Formula; Space group; Case; Method; Result
Zr4W3Re5; Pm; (11-1) surface; r2SCAN meta-GGA; γ_surf 3.05 J/m²
orthorhombic ZnAlPS; Pmn21; -; r2SCAN meta-GGA; magnetic moment 0.00 μB per atom
Lu2BeO4; Pnma; -; r2SCAN meta-GGA; "shear elastic modulus 69 GPa; Young's modulus (Y) 177 GPa"
orthorhombic Li2SiTeSe2; Cmc21; -; HSE06+D3; average volume per atom 23.3 Å^3/atom